First-principles data

| formula | space group | system | method | remark | result |
|---|---|---|---|---|---|
| AlN | - | W-for-Al substitution (WAl), charge +1, spin 1, about C3v symmetry, nucleus: N with 3 Al at 1.91 Å and 1 W at 2.09 Å, 2.09 Å from the atom with the most spin | r²SCAN on HSE06 geometries | in a test radical the isotropic part was over 25% off the all-electron value | isotropic ¹⁴N hyperfine coupling a 0.13 MHz; axial ¹⁴N hyperfine coupling b (A∥ = a + 2b) -1.12 MHz |
| BN | F-43m | Cu-for-B substitution, charge 0, spin 1, about C2v symmetry, nucleus: N with 3 B at 1.53 to 1.54 Å and 1 Cu at 1.82 Å, 1.82 Å from the atom with the most spin, mean of 2 alike | PBEsol on HSE06 geometries | - | isotropic ¹⁴N hyperfine coupling a 6.93 MHz; axial ¹⁴N hyperfine coupling b (A∥ = a + 2b) 7.90 MHz; quadrupole coupling eQVzz/h of ¹⁴N 0.66 MHz; net spin on the atom (in its Voronoi cell) 0.286 electrons |